Computed values

Calculations on the second intermediate in the aqueous cleavage of the Ga-O bond of Ga(OH)2(H2O)-OSi(OH)3 (a cluster model of a silicate of Ga) by H3PO4 (3 further explicit waters, etchant at 1 mol/L, a path on which the metal first binds the new group; at this point: with the bond whole and a new group other than water on the metal) with B3LYP-D4/C-PCM yield a Ga–O_LG distance (LG: leaving group) of 1.883 Å.
Calculations on the gas-phase protolysis Ga(C2H5)(CH3O)2 + CH3OH → Ga(CH3O)3 + C2H6 with ωB97X-D3(BJ) yield a Ga-O bond length in the first product (bond formed by the reaction) of 1.77 Å, a MBO of the newly formed Ga–O bond in product 1 of 1.11, a charge on Ga in the first product from Hirshfeld population analysis of 0.69 e, a length of the newly formed H–C bond in the second product of 1.10 Å and a Mayer bond order of the second product's new hydrogen–carbon bond of 0.98.